DFT results

## H12CuSnN2O6 (P-1), +3% biaxial strain in the (100) plane
r2SCAN+D3(BJ) results
remark: doubtful
hole conductivity effective mass (directional harmonic mean): 3.294 m₀

## MgGe$_2$SnO$_5$ (P3m1)
rev-vdW-DF2 results
average volume per atom: 15.0 Å³/atom